r2SCAN+rVV10 predicts that an m-Hf$_{0.5}$Zr$_{0.5}$O$_2$ (001) slab in vacuum (P21/c, 6 cation layers) (Hf and Zr in alternate planes, 2×1 cell, bare, doped with 1 Ge for Hf per 53 Å² cell, dopants in the second cation layer at the face with the lower vacuum level before doping) (remark: not checked against measurements; the k-mesh can miss a band edge) has an I$_P$ at the higher-vacuum-level face (pre-doping) of 7.74 eV, an ionisation energy at the face with the lower vacuum level before doping of 7.38 eV, an E$_A$ at the face with the higher vacuum level prior to doping of 3.73 eV, an E$_A$ at the face with the lower vacuum level prior to doping of 3.37 eV and a computed bandgap (counting any surface states) of 4.01 eV.
r2SCAN+rVV10 gives a free-standing (100) film of 6 cation layers cut from polar orthorhombic (Pca21) Hf0.5Zr0.5O2 (polar axis c, Hf and Zr in alternate planes, 1×2 cell, bare, doped with 1 Mg for Hf and 1 O vacancy per 51 Å² cell, dopants in the second cation layer at the face with the lower vacuum level before doping) (remark: not checked against measurements; the k-mesh can miss a band edge) an I$_P$ at the higher-vacuum-level face (pre-doping) of 7.59 eV, an ionisation energy at the face with the lower vacuum level before doping of 7.65 eV, an E$_A$ at the face with the higher vacuum level prior to doping of 3.43 eV, an E$_A$ at the face with the lower vacuum level prior to doping of 3.50 eV and a computed bandgap (counting any surface states) of 4.16 eV.
HSE06 on r2SCAN+rVV10 geometries predicts that the 6-cation-layer CeO$_2$(100) slab (fluorite, Fm-3m) in vacuum (29 Å² surface cell, 1 HCl added to each of the top and bottom faces) (remark: this method missed its lab check; sensitive to the arrangement of H; the k-mesh can miss a band edge) has an ionization energy from the bulk VBM averaged over both surfaces of 8.96 eV.
r2SCAN+rVV10 predicts that a slab model of the tetragonal HfO$_2$ (110) surface (P42/nmc, free-standing, 6 cation layers) (indexed in a 3.6 × 3.6 × 5.2 Å basis, double-sided NH$_3$ adsorption, 2 per side per 26 Å² cell) (remark: not checked against measurements; it may have no barrier to the lower form; sensitive to the arrangement of H; only metastable; the k-mesh can miss a band edge) has a VBM depth below the mean vacuum level of the two faces of 4.87 eV, an average electron affinity (EA) of the top and bottom surfaces of 0.75 eV and a computed bandgap (counting any surface states) of 4.11 eV.
HSE06 on r2SCAN+rVV10 geometries gives a free-standing (101) film of 5 cation layers cut from non-polar orthorhombic (Pbcn) ZrO2 (indexed on a 5.0 × 5.6 × 5.2 Å cell, bare) (remark: this method missed its lab check; the Pbcn crystal isn't quite a minimum; it may have no barrier to the lower form; only metastable; the k-mesh can miss a band edge) an ionisation energy from the bulk band edge (face with the higher vacuum level) of 7.26 eV and an E$_{vac}$ − E$_{VBM}$(bulk) on the side with the lower vacuum level of 6.85 eV.
r2SCAN+rVV10 gives a freestanding rutile-type SnO$_2$ (P42/mnm) nanosheet with (110) faces and a thickness of 4 cation layers (2×1 supercell, on each face 1 × (3 O → 2 N) per 43 Å²) (remark: not checked against measurements; the k-mesh can miss a band edge) a VBM depth below the mean vacuum level of the two faces of 6.52 eV, an average electron affinity (EA) of the top and bottom surfaces of 5.96 eV and a computed bandgap (counting any surface states) of 0.56 eV.
r2SCAN+rVV10 predicts that a vacuum-separated Hf$_{0.5}$Zr$_{0.5}$O$_2$ (001) slab containing 6 cation planes and constructed from the antipolar orthorhombic structure (space group Pbca) (Miller indices w.r.t. a = 10.0, b = 5.2, c = 5.1 Å, alternating Hf/Zr planes, clean, 1 V_O and 2 La_Hf per 53 Å², dopants in the outermost cation plane) (remark: not checked against measurements; the k-mesh can miss a band edge) has an IP (surface near the dopants) of 5.67 eV, a far-side ionization potential (IP) of 7.07 eV, an electron affinity (EA) at the face closest to the dopants of 2.11 eV, an electron affinity of the far surface of 3.51 eV and a computed bandgap (counting any surface states) of 3.56 eV.
r2SCAN+rVV10 gives a polar o-phase (Pca21) ZrO$_2$ (100) film with 6 layers of metal ions and vacuum on both sides (c-axis polarization, clean 1×2 cell, 1 substitutional Nb on Zr and 1 substitutional N on O per 51 Å² cell, dopants in the surface layer of cations) (remark: not checked against measurements; the k-mesh can miss a band edge) an IP (surface near the dopants) of 7.33 eV, a far-side ionization potential (IP) of 7.54 eV, an electron affinity (EA) at the face closest to the dopants of 3.79 eV, an electron affinity of the far surface of 4.00 eV and a computed bandgap (counting any surface states) of 3.54 eV.
r2SCAN+rVV10 gives a freestanding rutile-type GeO$_2$ (P42/mnm) nanosheet with (101) faces and a thickness of 6 cation layers (2×1 cell (46 Å²), 1 O on each side, each exchanged for 2 F) (remark: not checked against measurements; the k-mesh can miss a band edge) a VBM depth below the mean vacuum level of the two faces of 9.38 eV, an average electron affinity (EA) of the top and bottom surfaces of 6.53 eV and a computed bandgap (counting any surface states) of 2.86 eV.
one-shot HSE06 on r2SCAN+rVV10 orbitals and geometries gives a slab model of the tetragonal Hf$_{0.5}$Zr$_{0.5}$O$_2$ (112) surface (P42/nmc, free-standing, 8 cation layers) (planes indexed in a 3.6 × 3.6 × 5.2 Å lattice, alternating hafnium and zirconium planes, 2 Cl replacing oxygen at each of 1 site(s) per 37 Å² per face) (remark: this method missed its lab check; it may have no barrier to the lower form; only metastable; the k-mesh can miss a band edge) an ionisation energy from the bulk band edge (face with the higher vacuum level) of 10.02 eV and an E$_{vac}$ − E$_{VBM}$(bulk) on the side with the lower vacuum level of 9.91 eV.
r2SCAN+rVV10 gives a freestanding (001)-oriented film of θ-phase Al$_2$O$_3$ (C2/m, 4 cation layers thick) (indices defined for lattice constants 11.8, 2.9, 5.6 Å, nothing adsorbed) (remark: the same calculation in HSE06 missed its lab check; it may have no barrier to the lower form; only metastable; the k-mesh can miss a band edge) an ionisation energy from the bulk band edge (face with the higher vacuum level) of 9.89 eV and an E$_{vac}$ − E$_{VBM}$(bulk) on the side with the lower vacuum level of 7.52 eV.
r2SCAN+rVV10 gives a free-standing (100) film of 6 cation layers cut from polar orthorhombic (Pca21) ZrO2 (polar axis c, 1×2 cell, bare, doped with 1 Y for Zr and 1 interstitial H per 51 Å² cell, dopants in the middle layers) (remark: not checked against measurements; the doped film is only metastable; the k-mesh can miss a band edge) a depth of the valence band maximum below the higher of the two surface vacuum levels of 7.58 eV, an ionization energy of the surface with the lower vacuum level of 7.22 eV, a depth of the conduction band minimum below the higher of the two surface vacuum levels of 3.91 eV, a χ (surface with lower E$_{vac}$) of 3.55 eV and a computed bandgap (counting any surface states) of 3.67 eV.
r2SCAN+rVV10 predicts that a polar o-phase (Pca21) Hf$_{0.5}$Zr$_{0.5}$O$_2$ (001) film with 6 layers of metal ions and vacuum on both sides (polar axis c, Hf and Zr in alternate planes, 1×2 cell, with 2 × (OH⁻ added on the positive face and H⁺ added on the negative face), doped with 1 Ce for Hf per 53 Å² cell, dopants in the outermost cation layer at the polarization's positive face) (remark: not checked against measurements; sensitive to the arrangement of H; the k-mesh can miss a band edge) has an ionization potential of the positively poled surface of 6.85 eV, an IP (P⁻ surface) of 5.83 eV, an E$_{ea}$ (positively polarised face) of 4.91 eV, an E$_{vac}$ − E$_{CBM}$ at the negative polar face of 3.89 eV and a computed bandgap (counting any surface states) of 1.94 eV.
one-shot HSE06 on r2SCAN+rVV10 orbitals and geometries predicts that an m-ZrO$_2$ (001) slab in vacuum (P21/c, 6 cation layers) (2×1 cell, bare, 2 Nd on Zr sites and 1 O vacancy per 54 Å² cell, dopants in the middle layers) (remark: not checked against measurements; the doped film is only metastable; the k-mesh can miss a band edge; 4f levels left out) has a depth of the valence band maximum below the higher of the two surface vacuum levels of 8.89 eV, an ionization energy of the surface with the lower vacuum level of 8.32 eV, a depth of the conduction band minimum below the higher of the two surface vacuum levels of 4.06 eV, a χ (surface with lower E$_{vac}$) of 3.50 eV and a computed bandgap (counting any surface states) of 4.83 eV.
r2SCAN+rVV10 predicts that a freestanding (210) film of orthorhombic TiO$_2$ (brookite, space group Pbca) with a thickness of 4 cation layers (indexed in a 9.2 × 5.4 × 5.1 Å basis, double-sided H$_2$O adsorption, 4 per side per 73 Å² cell) (remark: the same calculation in HSE06 missed its lab check; sensitive to the arrangement of H; the k-mesh can miss a band edge) has an ionisation energy from the bulk band edge (face with the higher vacuum level) of 7.38 eV and an E$_{vac}$ − E$_{VBM}$(bulk) on the side with the lower vacuum level of 7.00 eV.